Calculated properties

* reaction SiClI* → SiCl* + I* on Si-terminated ZrSi2(021) (axes c < a < b): rev-vdW-DF2 (remark: this method missed its lab check) activation energy (E_a) relative to the adsorbed reactant state 0.13 eV
* reaction Mo(N(CH3)2)4* → Mo(CH3NCH2)(N(CH3)2)3* + H* on Mo(321): RPBE//rev-vdW-DF2 (remark: the barrier may be far too high, as the path may not begin at the reactant's lowest pose) activation energy (E_a) relative to the adsorbed reactant state 0.57 eV, E_TS − E(gas-phase reactant) -0.37 eV
* dissociation of adsorbed Ti(CH3)2 to adsorbed Ti(CH3) and CH3 on Si-terminated TiSi(210) (lattice constants b < c < a): optB88-vdW//rev-vdW-DF2 (remark: the same calculation in rev-vdW-DF2 missed its lab check) activation energy (E_a) relative to the adsorbed reactant state 1.09 eV
* the reaction Pt(MeCp)(CH3)* → Pt(MeCp)* + CH3* on Pt(111): optB88-vdW//rev-vdW-DF2 (remark: the same calculation in rev-vdW-DF2 missed its lab check) activation energy (E_a) relative to the adsorbed reactant state 0.65 eV
* reaction AlH2(Cp)* → AlH(Cp)* + H* on Al/Ir-terminated IrAl(110): rev-vdW-DF2 (remark: this method missed its lab check; a bond is so stretched that an adsorbate may be little more than its pieces; the saddle has no imaginary mode on a rigid slab) activation energy (E_a) relative to the adsorbed reactant state 0.24 eV
* loss of Cl from Al(N(CH3)2)3Cl* to form Al(N(CH3)2)3* + Cl* on the Al3Sc(111) facet with a mixed aluminum–scandium top layer: rev-vdW-DF2 (remark: this method missed its lab check) activation energy (E_a) relative to the adsorbed reactant state 0.67 eV
* reaction Ru(PhEt)(chd)* → Ru(cyclo[C(CHCH3)CHCHCHCHCH])(chd)* + H* on Ru(0001) precovered with 5.0 O per nm², 1.59 nm² cell, PhEt: ethylbenzene, chd: 1,3-cyclohexadiene: r2SCAN+rVV10//rev-vdW-DF2 (remark: the same calculation in rev-vdW-DF2 missed its lab check on clean surfaces' barriers) activation energy (E_a) relative to the adsorbed reactant state 0.43 eV, coverage-induced shift of the transition-state energy from its clean-surface value, both relative to the gas phase 0.32 eV
* the reaction HCHO* → HCO* + H* on Si-terminated CoSi2(111): r2SCAN+rVV10//rev-vdW-DF2 (remark: the same calculation in rev-vdW-DF2 missed its lab check) activation energy (E_a) relative to the adsorbed reactant state 0.66 eV, E_TS − E(gas-phase reactant) -0.83 eV
* surface dissociation step TiNI2* + * → TiNI* + I* on N/Ti-terminated TiN(100): rev-vdW-DF2 (remark: this method missed its lab check; the saddle has no imaginary mode on a rigid slab) activation energy (E_a) relative to the adsorbed reactant state 1.31 eV
* surface dissociation step CH3CH(CH3)NC(CH3)NC(CH2)CH3* + * → CH3CH(CH3)NC(CH3)NC(CH)CH3* + H* on Co/Si-terminated CoSi(100): optB88-vdW//rev-vdW-DF2 (remark: the same calculation in rev-vdW-DF2 missed its lab check) activation energy (E_a) relative to the adsorbed reactant state 1.29 eV
* dissociation of adsorbed SiH2F2 into SiH2F* and F* on Si-terminated C54 TiSi2(111): RPBE//rev-vdW-DF2 (remark: the reactant is unbound in this method, so this means little) activation energy (E_a) relative to the adsorbed reactant state 0.83 eV
* splitting of Al(CH3O)(CH3)* into Al(CH3)* and CH3O* on the Al3Ta(110) surface with aluminum as the outermost layer: rev-vdW-DF2 (remark: this method missed its lab check) activation energy (E_a) relative to the adsorbed reactant state 0.76 eV
* reaction Mo((CH3)3CNH)(NH)* → Mo((CH3)3CN)(NH)* + H* on Mo/N-terminated β-Mo2N(001): rev-vdW-DF2 (remark: this method missed its lab check; the barrier may be too low, as DFT didn't follow the whole path) activation energy (E_a) relative to the adsorbed reactant state 0.75 eV
* bond scission of adsorbed CH3CH(CH2)NCHCNC(CH2)CH2 that gives CH3CH(CH)NCHCNC(CH2)CH2* and H* on nickel (111): RPBE//rev-vdW-DF2 activation energy (E_a) relative to the adsorbed reactant state 0.50 eV
* bond scission of adsorbed CH2CO that gives CH2C* and O* on copper (111): optB88-vdW//rev-vdW-DF2 (remark: the same calculation in rev-vdW-DF2 missed its lab check) activation energy (E_a) relative to the adsorbed reactant state 1.33 eV, E_TS − E(gas-phase reactant) 0.91 eV
* reaction Rh(CH3C(O)CHC(CH2)O)(acac)2* → Rh(acac)2* + CH3C(O)CHC(CH2)O* on Rh(111) precovered with 15.9 Si per nm², 1.57 nm² cell, acac: acetylacetonate: optB88-vdW//rev-vdW-DF2 (remark: the same calculation in rev-vdW-DF2 missed its lab check on clean surfaces' barriers; the saddle has no imaginary mode on a rigid slab; the saddle is mainly another motion than the bond's breaking) activation energy (E_a) relative to the adsorbed reactant state 0.10 eV, reverse activation energy relative to the separately adsorbed products 1.97 eV
* splitting of Ni(CH2CHCH2)(CH2CHCH)* into Ni(CH2CHCH2)* and CH2CHCH* on the NiSi2(111) surface with silicon as the outermost layer: r2SCAN+rVV10//rev-vdW-DF2 (remark: the same calculation in rev-vdW-DF2 missed its lab check) activation energy (E_a) relative to the adsorbed reactant state 0.19 eV
* AlH2F(ads) → AlH2(ads) + F(ads) on Al-terminated RuAl(100): rev-vdW-DF2 (remark: this method missed its lab check) activation energy (E_a) relative to the adsorbed reactant state 0.77 eV, E_TS − E(gas-phase reactant) -1.60 eV
* dissociation of adsorbed AlH2(acac) into adsorbed AlH2 and adsorbed acetylacetonate on the (111) surface of Ir, acac: acetylacetonate: rev-vdW-DF2 (remark: this method missed its lab check; a bond is so stretched that an adsorbate may be little more than its pieces; the path may rise further; the barrier may be far too high, as the path may not begin at the reactant's lowest pose; only an estimate, as no saddle converged) activation energy (E_a) relative to the adsorbed reactant state 3.63 eV
* the reaction Hf(NH2)Cl4* → Hf(NH2)Cl3* + Cl* on Hf/N-terminated HfN(100): r2SCAN+rVV10//rev-vdW-DF2 (remark: the same calculation in rev-vdW-DF2 missed its lab check; the program warned about an electronic state) activation energy (E_a) relative to the adsorbed reactant state 0.73 eV
* NbCl4(ads) → NbCl3(ads) + Cl(ads) on Si-terminated NbSi2(10-12): rev-vdW-DF2 (remark: this method missed its lab check; the saddle is mainly another motion than the bond's breaking) activation energy (E_a) relative to the adsorbed reactant state 0.12 eV
* dissociation of CH3CCH* into CH2CCH* and H* on N-terminated ε-TaN(10-11): rev-vdW-DF2 (remark: this method missed its lab check) activation energy (E_a) relative to the adsorbed reactant state 0.49 eV, E_TS − E(gas-phase reactant) -3.04 eV
* the reaction SiH* → H* + Si* on Si-terminated Mo5Si3(110): optB88-vdW//rev-vdW-DF2 (remark: the same calculation in rev-vdW-DF2 missed its lab check) activation energy (E_a) relative to the adsorbed reactant state 0.36 eV
* the reaction AlF2I* → AlFI* + F* on Al-terminated Al3Ti(110): RPBE//rev-vdW-DF2 activation energy (E_a) relative to the adsorbed reactant state 0.57 eV, E_TS − E(gas-phase reactant) -0.96 eV
* reaction Rh(CH3C(O)CC(CH3)O)(acac)* → Rh(acac)* + CH3C(O)CC(CH3)O* on Al/Rh-terminated RhAl(110), acac: acetylacetonate: optB88-vdW//rev-vdW-DF2 (remark: the same calculation in rev-vdW-DF2 missed its lab check; the barrier may be too low, as DFT didn't follow the whole path) activation energy (E_a) relative to the adsorbed reactant state 0.55 eV
* cyclopentadiene dehydrogenation (C5H6* → C5H5* + H*) on Ni/Si-terminated NiSi(111): rev-vdW-DF2 (remark: this method missed its lab check) activation energy (E_a) relative to the adsorbed reactant state 0.87 eV, E_TS − E(gas-phase reactant) -1.11 eV
* dissociation of adsorbed SiClF2 into adsorbed SiClF and an adsorbed F atom on Ni-terminated δ-Ni2Si(100) (axes b < a < c): optB88-vdW//rev-vdW-DF2 (remark: the same calculation in rev-vdW-DF2 missed its lab check) activation energy (E_a) relative to the adsorbed reactant state 1.04 eV
* *CH4 → *CH3 + *H on t-MoSi2(112) (tetragonal phase, Si-terminated): RPBE//rev-vdW-DF2 activation energy (E_a) relative to the adsorbed reactant state 1.59 eV, E_TS − E(gas-phase reactant) 1.66 eV
* the reaction CH3C(C)CH2* → CH3C(C)CH* + H* on W(110): r2SCAN+rVV10//rev-vdW-DF2 (remark: the same calculation in rev-vdW-DF2 missed its lab check) activation energy (E_a) relative to the adsorbed reactant state 0.40 eV
* reaction AlH* → Al* + H* on the Al/Ni-terminated NiAl(110) surface: r2SCAN+rVV10//rev-vdW-DF2 (remark: the same calculation in rev-vdW-DF2 missed its lab check) activation energy (E_a) relative to the adsorbed reactant state 0.68 eV